Q: What does r²SCAN give for orthorhombic MnPd3Ge2(111) surface (space group Pmc2_1, #26)?
A: The surface energy γ is 1.2 J/m2.

Q: What does r²SCAN give for orthorhombic BiReO4(102) surface (space group Cmcm, #63)?
A: The surface energy γ is 1.0 J/m2.